First-principles data

gas-phase dissociative electron attachment e⁻ + W(O)Et4 → WEt4 + O⁻; B2GP-PLYP-D3(BJ)//ωB97X-D3(BJ) (remark: not checked against measurements); thermochemical threshold at 0 K: 5.35 eV
gas-phase DEA channel MoO2Cl2(thf) + e⁻ → O⁻ + MoOCl2(thf), thf: tetrahydrofuran; ωB97M-V//ωB97X-D3(BJ) (remark: not checked against measurements; a ground state's spin is unsure); thermochemical threshold at 0 K: 3.80 eV
gas-phase dissociative ionization e⁻ + GaH(NMe2)2 → GaH(NMe2) + NMe2⁺ (rearranged) + 2 e⁻; B2GP-PLYP-D3(BJ)//ωB97X-D3(BJ) (remark: not checked against measurements); thermochemical threshold at 0 K: 8.98 eV
the gas-phase dissociative ionization e⁻ + W(CO)5(NMe3) → W(CO)5 + NMe3⁺ + 2 e⁻; r²SCAN-D4//ωB97X-D3(BJ) (remark: not checked against measurements); thermochemical threshold at 0 K: 9.02 eV